orthorhombic Ta4SeS (Imma) | MACE-MPA-0 (machine-learned potential) (remark: doubtful: it includes the strain energy of another functional's geometry) | ΔHf: -0.5 eV atom⁻¹
rhombohedral Cd5Zn3Se2Te6 (R3m) | HSE06 hybrid DFT | calculated widest DOS gap near the Fermi level EF: 1.012 eV | calculated HOMO-LUMO gap: 1.012 eV
monoclinic ScGaO3 (C2/c), P-on-O substitution (next to 1 Ga and 2 Sc), substitution level 1/24 | GGA-PBEsol | total magnetization of the cell: 1 μB | maximum site-projected spin moment: 0.352 μB
BaRh2B2 (I4/mmm), neutral B vacancy, 25-atom cell, from the pure elements | r2SCAN+SOC (remark: doubtful: it includes the strain energy of another functional's geometry) | formation energy: 1.7 eV
monoclinic MgNiP2O7 (C2), neutral vacancy on the O sublattice (site 3 of 4), 33 atoms/cell | r2SCAN meta-GGA | average nearest-neighbor outward relaxation at the defect site: -0.039 Å | displacement d_max of the most displaced host atom: 0.603 Å
InSiTe3, Ga-on-Si substitution in a sheet, substitution level 1/6 | r2SCAN meta-GGA | calculated widest DOS gap near the Fermi level EF: 1.108 eV | calculated HOMO-LUMO gap: 0.000 eV
rhombohedral Mn3Fe2Co2 (R-3m), (0001) surface plane, 13.9 Å slab | MEAM (force field) | surface energy per unit area: 1.8 J m⁻²
monoclinic Cs2PbTe2 (C2/c), P-on-Te substitution, substitution level 1/12 | AM05 (remark: doubtful: it includes the strain energy of another functional's geometry) | substitution energy E_sub: 2.1 eV